Q: What does r2SCAN+rVV10 give for a Si atom (bonded to 3 H and N) of intact adsorbed SiH3(NMe2) on amorphous HfO₂ surface at a coverage of 6.7 OH per nm² (coverage = 0.84/nm2) (remark: one small patch, and a learned potential made the glass)?
A: The shortest bond length Si-H is 1.48 Å, the longest bond length Si-H is 1.49 Å, the bond length Si-N is 1.79 Å and the height above the adsorbate-free surface's top heavy atom is -0.3 Å.

Q: What does r2SCAN+rVV10 give for a Si atom (in SiH2; bonded to 2 H, and to 3 Ta of the surface) of the adsorbed product of the step SiH2Cl* → SiH2* + Cl* (earlier: SiH2Cl2 dissociates at its bond to Cl) on clean Ta(110) surface (coverage = 0.81/nm2) (remark: the product may have lower forms)?
A: The shortest bond length Si-H is 1.49 Å, the longest bond length Si-H is 1.65 Å, the shortest bond length Si-Ta (to the surface) is 2.55 Å, the longest bond length Si-Ta (to the surface) is 2.69 Å and the height above the adsorbate-free surface's top heavy atom is 1.9 Å.